When silver incorporated on the silicon sublattice in SiC₂N₄ in Pn3̄m (sublattice concentration 1/4) is calculated with DFT (LDA), the net spin moment of the cell is 0.911 μB and the largest spin moment on one atom is 0.141 μB.
We ran HSE03 on LaGaSbBi in C222₁ and found that its calculated band gap is 0.0 eV.
When Ta5WMo4 in P4/mmm is calculated with hybrid DFT (HSE06), the calculated band gap is 0.0 eV.
We ran GW (G0W0 from PBEsol) on the (001) surface plane of Bi₂O₂Se in C2/c (8.6 Å thick film) and found that its calculated smallest direct gap is 3.281 eV.